BiTeI (bismuth telluroiodide) (No. 156)
functional: r2SCANh
computed smallest valence-to-conduction band separation at the same k-point: 2.03 eV
measured: BiTeI (P-3m1): band gap = 0.38 eV

zinc-blende ZnS
functional: HSEsol
effective isotropic shear modulus μ: 35.8 GPa
isotropic Young's modulus: 93.7 GPa
isotropic Poisson's ratio: 0.308
c$_{11}$: 111 GPa
c$_{12}$: 66.9 GPa
c$_{13}$: 66.9 GPa
measured: shear modulus = 33 GPa (cubic, 293 K, polycrystal average from single-crystal data), Young's modulus = 74.5 GPa (zinc blende), Poisson's ratio = 0.29 (sphalerite, CVD material), C11 = 103.2 GPa (cubic, single crystal), C12 = 62.7 GPa (zinc blende)